DFT results

[DFT (r2SCAN)] amorphous Ga-Zn oxide (Ga:Zn = 1:1), O atom (bonded to 1 Ga and 2 Zn; 3.23 Å from the defect) at interstitial H (charge +1; as a hydroxyl; nearest metals Ga at 2.4 Å, Ga at 2.5 Å, Ga at 2.6 Å, Zn at 2.9 Å and Zn at 3.1 Å) (remark: such values missed their lab check; a learned potential made the glass; includes a lasting rearrangement of the glass): ¹⁷O NMR quadrupolar coupling parameter C_Q = 4.98 MHz, EFG tensor asymmetry = 0.58